First-principles data

amorphous InGaZnO4 of low density (5.24 g/cm³), O atom (neighbours In at 2.07 Å (which has 5 O), In at 2.11 Å (5 O), In at 2.12 Å (6 O)), defect-free, quenched sample 1, 1 eV broadening, energy scale calibrated to ZnO's measured peak | r2SCAN with a full core hole (remark: not checked against measurements; a learned potential made the glass) | peak cross-section of the O K-edge absorption (1st of 4 peaks): 0.93 Mb | peak cross-section of the O K-edge absorption (2nd of 4 peaks): 0.64 Mb | peak cross-section of the O K-edge absorption (3rd of 4 peaks): 0.81 Mb | peak cross-section of the O K-edge absorption (4th of 4 peaks): 0.46 Mb